Computed values

crystal	symmetry	functional	net moment [μB/atom]
hexagonal Ca<sub>6</sub>CrN<sub>5</sub>	P6<sub>3</sub>/mcm	r²SCAN	0.0